Calculated properties

SnNbS2 (P63/mmc) by HSE06 -> computed band gap E<sub>g</sub> 0.00 eV
Cs<sub>2</sub>PtTe<sub>3</sub> (No. 11) by r²SCAN+rVV10 -> atomic volume 40.1 Å^3/atom
Tc<sub>6</sub>C<sub>2</sub>N (No. 189) by r²SCAN -> net magnetic moment μ 0.00 μ_B/atom
rock-salt CoO (Fm-3m) by r²SCAN -> K<sub>0</sub> 199 GPa; vs lab value: bulk modulus 190.5 GPa (298 K)
HfSnO<sub>4</sub> (No. 13) by r²SCAN -> donor level depth E<sub>C</sub> − E<sub>D</sub> (hydrogenic model) 34.4 meV, orbit radius of a donor electron in the hydrogenic model 12.8 Å, ε<sub>static</sub> (point-charge screening) 16.1
NiSn<sub>2</sub>Sb (No. 122) by r²SCAN+rVV10 -> net magnetic moment μ 0.00 μ_B/atom
RuGe (Pm-3m) by r²SCAN -> net magnetic moment μ 0.00 μ_B/atom
K<sub>4</sub>Na<sub>4</sub>Tl<sub>3</sub>InAl<sub>4</sub>F<sub>24</sub> (No. 111) by r²SCAN+rVV10 -> atomic volume 13.5 Å^3/atom
SmOs<sub>2</sub>Si<sub>2</sub>(001) slab (No. 139) by r²SCAN -> E<sub>surf</sub> 1.64 J m⁻²
cubic double perovskite Ba<sub>2</sub>ZnWO<sub>6</sub> by r²SCAN+rVV10 -> heat of formation -2.78 eV/atom
CuAl2Sn2As5 (C2), neutral Sn vacancy, Sn-rich by r²SCAN -> E<sub>f</sub> 2.92 eV
LiTa<sub>5</sub>Os<sub>4</sub> (No. 12) by r²SCAN -> atomic volume 15.8 Å^3/atom